Within PBEsol ΔSCF on r2SCAN+rVV10 geometries, a surface O atom (bonded to 2 Hf, and to S of the adsorbate; 0.9 Å below the adsorbate-free surface's top heavy atom) beside adsorbed atomic S on hydroxylated monoclinic HfO2(-111), with 2.3 terminal OH and 2.3 bridging OH per nm² (coverage 0.76 per nm²) (remark: its lab check passed, but had no case like this; a bond of the surface opens) is found to have an O 1s core-level binding energy (CLBE, from the surface's pre-adsorption vacuum level, aligned to one measured peak) of 536.83 eV and an O 1s binding energy shift relative to the substrate peak of 1.48 eV.
Within PBEsol ΔSCF on r2SCAN+rVV10 geometries, a surface O atom (bonded to Si, and to Sb of the adsorbate; 0.3 Å below the adsorbate-free surface's top heavy atom) beside the adsorbed product of the step O-SbCl2* + Te(SiMe3)2 → O-SbCl(Te(SiMe3))* + SiMe3Cl (earlier: SbCl3 binds at O-H and loses Cl as HCl) on α-cristobalite SiO$_{2}$(101) with 4.9 Q³ silanols/nm² (coverage 0.61 per nm²) (remark: its lab check passed, but had no case like this; the product may have lower forms; less sure, as electrons probably drifted into a level that the hole pulls down) is found to have an O 1s core-level binding energy (CLBE, from the surface's pre-adsorption vacuum level, aligned to one measured peak) of 536.71 eV and an O 1s binding energy shift relative to the substrate peak of -1.23 eV.
An O atom (in CHO2; bonded to C; accepting an H bond from N) of the adsorbed product of the step NH2* + HCOOH → O2CH* + NH3 on β-Si3N4(10-10) with 4.5 NH2 and 4.5 NH per nm² (coverage 0.76 per nm²) was studied in PBEsol ΔSCF on r2SCAN+rVV10 geometries (remark: its lab check passed, but had no case like this; the product may have lower forms; less sure, as electrons probably drifted into a level that the hole pulls down), where its O 1s core-level binding energy (CLBE, from the surface's pre-adsorption vacuum level, aligned to one measured peak) equals 536.58 eV.
A surface O atom (bonded to Zn, and to Ta of the adsorbate; 0.6 Å above the adsorbate-free surface's top heavy atom) beside the adsorbed product of the step O-H* + Ta(NMe2)5 → O-Ta(NMe2)4* + HNMe2 on hydroxylated (0001) surface of wurtzite ZnO with 5.6 bridging OH groups per nm² (coverage 0.92 per nm²) was studied in HSE06 ΔSCF on r2SCAN+rVV10 geometries (remark: its lab check passed, but had no case like this; the slab has an unscreened polarization field; the slab's own field lowers the top's lines by roughly 0.2 eV against the substrate's; the product may have lower forms), where its O 1s core-level binding energy (CLBE, from the surface's pre-adsorption vacuum level, aligned to one measured peak) equals 532.13 eV and its O 1s binding energy shift relative to the substrate peak equals -0.98 eV.